DFT results

Q: What does LDA give for Al$_3$GaN$_4$ (space group P3m1)?
A: The lowest zone-center optical phonon frequency (negative if imaginary) is 131.7 cm^-1.

Q: What does LDA give for SnMoS2Se2 (space group P-6m2) (+3% biaxial strain in the (0001) plane, other dimensions held)?
A: The lowest zone-center optical phonon frequency (negative if imaginary) is -32.79 cm^-1.

Task: estimate the PBE+D3(BJ) result for BiZn$_2$Br (space group P3m1).
Answer: lowest zone-center optical phonon frequency (negative if imaginary) 15.79 cm^-1

Task: estimate the PET-MAD-S 1.6 (machine-learned potential) result for SnGePb4 (space group P3m1).
Answer: lowest zone-center optical phonon frequency (negative if imaginary) 19.66 cm^-1

Q: What does Stillinger-Weber (force field) give for Cd3Zn3S5Se (space group P3m1)?
A: The lowest zone-center optical phonon frequency (negative if imaginary) is 43.78 cm^-1.

Task: estimate the PBE+D3(BJ) result for PTaBr$_8$ (space group P2/m).
Answer: lowest zone-center optical phonon frequency (negative if imaginary) -85.32 cm^-1

Task: estimate the SevenNet-0 (machine-learned potential) result for Co$_7$Nb$_4$Ge$_6$ (space group Im$\bar{3}$m).
Answer: lowest zone-center optical phonon frequency (negative if imaginary) 56.69 cm^-1

Q: What does PET-OMat-S (machine-learned potential) give for Sb$_2$RuFeO$_6$ (space group R3)?
A: The lowest zone-center optical phonon frequency (negative if imaginary) is 79.68 cm^-1.

Task: estimate the PBEsol result for Be$_4$CdS$_3$Se$_2$ (space group R3m).
Answer: lowest zone-center optical phonon frequency (negative if imaginary) 45.58 cm^-1, average high-frequency dielectric constant 5.982, isotropically averaged refractive index n(λ → ∞) 2.446 and birefringence Δn (n$_e$ − n$_o$) 0.085

Q: What does EAM (force field) give for α-titanium (space group P6$_3$/mmc) (+1.5% uniaxial strain parallel to [0001])?
A: The lowest zone-center optical phonon frequency (negative if imaginary) is 140.9 cm^-1.

Q: What does MACE-MPA-0 (machine-learned potential) give for SnTiHf$_2$O$_8$ (space group P$\bar{4}$2m)?
A: The lowest zone-center optical phonon frequency (negative if imaginary) is -45.06 cm^-1.

Task: estimate the LDA result for SnGeO2 (space group P4/nmm) (+3% biaxial strain in the (001) plane).
Answer: lowest zone-center optical phonon frequency (negative if imaginary) -105.1 cm^-1

Q: What does SevenNet-l3i5 (machine-learned potential) give for GaAlBaO$_3$F$_2$ (space group P$\bar{6}$2c)?
A: The lowest zone-center optical phonon frequency (negative if imaginary) is -37.27 cm^-1.

Task: estimate the PBEsol result for MgAgCsSe$_2$ (space group P$\bar{4}$m2).
Answer: lowest zone-center optical phonon frequency (negative if imaginary) -64.15 cm^-1

Task: estimate the LDA result for MoSeTe (space group R3m) ((0001) plane strained biaxially by -2.4%).
Answer: lowest zone-center optical phonon frequency (negative if imaginary) 141.3 cm^-1

Q: What does Tersoff (force field) give for GeSi$_2$ (space group C2/m) ((001) biaxial strain, ε$_∥$ = +3%, ε$_⊥$ = 0)?
A: The lowest zone-center optical phonon frequency (negative if imaginary) is 150.8 cm^-1.

Task: estimate the rigid-ion Morse (force field) result for 1T-MnLi$_2$O$_2$ (+1.5% uniaxial strain parallel to [0001]).
Answer: lowest zone-center optical phonon frequency (negative if imaginary) 207.9 cm^-1

Task: estimate the LDA result for SnSi$_7$ (space group Pmm2).
Answer: lowest zone-center optical phonon frequency (negative if imaginary) 82.38 cm^-1

Q: What does PET-OMat-S (machine-learned potential) give for Al2Sc2InN5 (space group C2/m)?
A: The lowest zone-center optical phonon frequency (negative if imaginary) is 131.3 cm^-1.

Q: What does PET-OMAD-S (machine-learned potential) give for 2H-indium arsenide ((0001) biaxial strain, ε$_∥$ = -4.5%, ε$_⊥$ = 0)?
A: The lowest zone-center optical phonon frequency (negative if imaginary) is 27.42 cm^-1.

Q: What does r²SCAN give for fluorite-type nickel disilicide?
A: The lowest zone-center optical phonon frequency (negative if imaginary) is 318.1 cm^-1.

Task: estimate the PBEsol+D3 result for InGaN2 (space group P3m1) (at 9 GPa).
Answer: lowest zone-center optical phonon frequency (negative if imaginary) 95.96 cm^-1

Q: What does PBEsol give for TiCs$_2$Cl$_3$Br$_3$ (space group R3m) (pressure: 3 GPa)?
A: The lowest zone-center optical phonon frequency (negative if imaginary) is 58.04 cm^-1 and the average high-frequency dielectric constant is 4.522.

Q: What does SevenNet-0 (machine-learned potential) give for Al3BP2As2 (space group Pmm2)?
A: The lowest zone-center optical phonon frequency (negative if imaginary) is 87.09 cm^-1.